Calculated properties

Compound & Symmetry & Case & Functional & Remark & CBM depth below vacuum [eV] \\
\hline
TlBeBr$_3$ & C2/m & (001) slab, 16.3 Å film & GAM & - & 2.81 \\
PtSn$_4$S$_9$Se & Cm & two-dimensional crystal, 2 layers & rVV10 & doubtful & 5.39 \\
Rb2NaRhCl6 & P-3m1 & (10-10) surface, 12.0 Å film & HSE & - & 2.87 \\
ZnMgSe$_2$ & Pmc2$_1$ & (010) slab, 7.1 Å film & MS0 & - & 3.23 \\